{"formula": "bixbyite yttrium(III) oxide", "case": "defect pair of a calcium-on-yttrium substitution and a nitrogen-on-oxygen substitution (Ca_Y–N_O), charge +1, spin 1/2, on the Y site with 6 O at a mean 2.28 Å, about C1 symmetry, nucleus: Y with 6 O at 2.24 to 2.35 Å, 5.01 Å from the atom with the most spin", "xc": "r2SCAN on HSE06 geometries", "remark": "the isotropic part lacks core polarization", "A_iso(⁸⁹Y) [MHz]": -2.05, "anisotropic ⁸⁹Y hyperfine parameter b (A∥ = a + 2b) [MHz]": -0.21}